First-principles data

A complex of B on the C site and P on the C site ($\mathrm{B_{C}}$–$\mathrm{P_{C}}$) in 4H-SiC (P6$_{3}$mc, hexagonal) (4H polytype, charge +1, spin 1/2, on the quasi-cubic site of C and the quasi-cubic site of C, about C1 symmetry, nucleus: P with 4 Si at 2.15 to 2.17 Å, part of the defect, 3.02 Å from the atom with the most spin) was studied in HSE06, where its net spin within the atom's Voronoi cell equals 0.085 electrons, its s-orbital spin population in the atom's PAW sphere equals 0.005 electrons, its site-projected net spin of p character (PAW sphere) equals 0.056 electrons and its N$_{d}$↑ − N$_{d}$↓ in the atom's PAW sphere equals 0.003 electrons.
In on Hf's site next to La on Hf's site in monoclinic HfO2 (P21/c) (charge -1, spin 1/2, about C1 symmetry, nucleus: Hf with 7 O at 2.05 to 2.21 Å, 2.18 Å from the atom with the most spin) was studied in DD-PBE0 on HSE06 geometries (remark: this charge is never the stable one), where its net spin within the atom's Voronoi cell equals -0.006 electrons.
Within HSE06, Ga on Zr's site in monoclinic ZrO2 (P21/c) (charge 0, spin 1/2, about C1 symmetry, nucleus: Zr with 7 O at 2.03 to 2.28 Å, 2.28 Å from the atom with the most spin) (remark: a lower, rearranged state exists) is found to have a net spin within the atom's Voronoi cell of -0.011 electrons, a s-orbital spin population in the atom's PAW sphere of -0.002 electrons, a site-projected net spin of p character (PAW sphere) of -0.001 electrons and a N$_{d}$↑ − N$_{d}$↓ in the atom's PAW sphere of -0.008 electrons.
Fe on the Hf site ($\mathrm{Fe_{Hf}}$) in Hf1 O4 Zr1 (Pc, monoclinic) (polar orthorhombic phase, Hf and Zr in alternate (001) planes, charge +1, spin 5/2, about C1 symmetry, nucleus: Fe with 6 O at 1.86 to 2.16 Å, part of the defect and with the most spin) was studied in DD-PBE0 on HSE06 geometries (remark: a lower, rearranged state exists), where its net spin within the atom's Voronoi cell equals 3.606 electrons.
A complex of Ge at a substitutional site and Se at a substitutional site ($\mathrm{Ge_{Si}}$–$\mathrm{Se_{Si}}$) in Si (charge +1, spin 1/2, about C3v symmetry, nucleus: Si with 4 Si at 2.36 Å, 8.13 Å from the atom with the most spin, mean of 6 alike) was studied in HSE06 (remark: probably depends on the cell's size), where its net spin within the atom's Voronoi cell equals 0.005 electrons, its s-orbital spin population in the atom's PAW sphere equals 0.001 electrons and its site-projected net spin of p character (PAW sphere) equals 0.001 electrons.